{"formula": "elpasolite-type K2NaGaF6", "xc": "DFT-HSE06", "computed electronic band gap [eV]": 8.71}
{"formula": "RbCu2F5", "sg": "C2/c", "case": "element: Cu", "xc": "r2SCAN+U+V", "mean Hubbard parameter U from r2SCAN linear-response calculations [eV]": 6.77, "r2SCAN linear-response inter-site V averaged over the ligands [eV]": 1.12}
{"formula": "Cs3InCl6", "sg": "P21/c", "xc": "r2SCAN+rVV10", "magnetic moment [μB/atom]": 0.00}
{"formula": "KPdCrF6", "sg": "Cc", "xc": "r2SCAN+U", "density [g cm⁻³]": 4.09}
{"formula": "ordered Cs0.5K1.5O", "sg": "P-3m1", "xc": "DFT-HSE06", "formation energy from the elements [eV/atom]": -0.93}
{"formula": "CsMnFeF6", "sg": "Imma", "xc": "r2SCAN+U", "mean atomic volume [Å³/atom]": 16.6}
{"formula": "NaCo8S8", "sg": "Fm-3m", "xc": "DFT-r2SCAN", "formation energy from the elements [eV/atom]": -0.47}
{"formula": "half-Heusler TiPdSn", "xc": "DFT-r2SCAN", "QTAIM atomic charge q(Pd) [e]": -1.46}
{"formula": "CdP8Te", "sg": "P2", "xc": "DFT-r2SCAN", "mean atomic volume [Å³/atom]": 24.7}
{"formula": "Rh5B", "sg": "Cmcm", "xc": "DFT-r2SCAN", "magnetic moment [μB/atom]": 0.08}
{"formula": "PaOs2Si2", "sg": "I4/mmm", "xc": "DFT-r2SCAN", "density [g cm⁻³]": 13.36, "energy relative to competing phases [meV atom⁻¹]": -37, "energy of cohesion [eV/atom]": 7.10, "density of states at the Fermi level [per eV per atom]": 0.51}
{"formula": "Be2As2O7", "sg": "Pm", "xc": "r2SCAN+rVV10", "formation energy from the elements [eV/atom]": -1.89}
{"formula": "LiScAs", "sg": "P6_3/mmc", "xc": "DFT-r2SCAN", "magnetic moment [μB/atom]": 0.00}
{"formula": "Ba2LaSc3O8", "sg": "P4mm", "xc": "DFT-PBE", "mean atomic volume [Å³/atom]": 15.3}
{"formula": "Li2Ni3Cu3", "sg": "R32", "xc": "DFT-r2SCAN", "magnetic moment [μB/atom]": 0.00}
{"formula": "Ta3NbWB5", "sg": "Amm2", "xc": "DFT-PBE", "mean atomic volume [Å³/atom]": 11.2}